Simulation summary

Compound & Symmetry & Case & Theory & Result \\
\hline
ScRhCoIn(110) surface & F-43m, no. 216 & 11.0 Å film & r2SCAN meta-GGA & surface energy 1.72 J/m2 \\
Ca2Rh4NiB4 & Fmmm & Zr substituting for Ca, 1 in 8 & r2SCAN meta-GGA & lattice constant a 5.464 Å; lattice constant b 9.235 Å; lattice constant c 11.22 Å; mean distance from the doped site to its 19 nearest neighbours 2.997 Å; change in volume per atom -1.218 % \\